Computed values

According to DFT (PBEsol), CsAu$_2$In$_3$ [No. 166] has an electrical resistivity of a square nanowire 8 nm wide at room temperature (with SOC) of 35.6 μΩ cm.
According to strained cells' levels (r2SCAN, without spin-orbit coupling), CuAu$_3$Ga$_2$Al$_2$Te$_8$ [No. 3] has a deformation potential constant for holes of 1.8 eV.